DFT results

DFT-r2SCAN gives tetragonal W10GeSi5 (I422, no. 97) a DOS at EF with SOC of 0.48 per eV per atom. DFT-r2SCAN gives tetragonal ZrPd4Au3 (I4/mmm, no. 139) a N(EF) of 0.47 per eV per atom.